Calculated properties

trigonal silver thioaluminate (AgAlS2) (#156); r2SCAN; bulk modulus 84 GPa
rhombohedral Ba1 Ga1 Pd1 Sr1 (#160); r2SCAN+rVV10; bulk modulus 20 GPa
Pr3TiSb5 (P63/mcm); r2SCAN+rVV10; bulk modulus 69 GPa
MnP-type palladium monosilicide (#62); r2SCAN; bulk modulus 163 GPa